DFT results

compound; symmetry; case; theory; result
YFeSi; P4/nmm; elements: metals; r2SCAN; energy of the cheapest swap of two unlike atoms 1.75 eV
Nb2Ni8TlBi2; I4/mmm; -; r2SCAN; volume 16.6 Å³/atom
NaZn3InTe5; P213; -; r²SCAN+rVV10, with faces that a learned potential relaxed and DFT didn't; formation energy of a 5 nm particle, from slabs that a learned potential relaxed and DFT didn't -0.499 eV per atom
Ca2Pd3Ag14; R-3m, No. 166; (02-21)-oriented surface; r2SCAN; surface energy 1.01 J/m2
Mg2GaO2(BO3); Pbam, No. 55; -; r2SCAN; "density 4.14 g/cm³; cohesive energy 5.66 eV/atom"
Ir2BeSi; P4/mmm, No. 123; -; PBEsol; "density 14.84 g/cm³; energy above competing phases 105 meV/atom; states at Fermi level 0.29 per eV per atom"
GaTaO4; Cmmm; -; r2SCAN; energy of formation -2.66 eV/atom
cubic perovskite SrTaO3; Pm-3m; -; r2SCAN; net moment 0.00 μB/atom
Ge7SbTe6; R-3, No. 148; (0001)-oriented surface; r²SCAN+rVV10; work function 4.80 eV
MoB2O6; Pnma, No. 62; (011)-oriented surface; r2SCAN; surface energy 0.26 J/m2
Rb2SnF4; Pnma; -; DD-RSH-CAM; calculated band gap by DD-RSH-CAM 4.25 eV
Ba4Ti2Nb4O13; I4/mmm; (001) surface; r2SCAN; surface energy 0.45 J/m2